Calculations on Dy5Au2Bi [I4/mcm] with r2SCAN yield an energy of formation of -0.8 eV/atom.